| crystal | system | method | remark | segregation energy from its most stable site in bulk Mo (negative if bound) (most stable site) [eV] |
|---|---|---|---|---|
| Ni at the Σ3 [1-10] symmetric tilt grain boundary with (111) boundary plane in bcc Mo | segregant areal density 1.45 nm^-2 | RPBE | the same calculation in r2SCAN missed its lab check | -1.35 |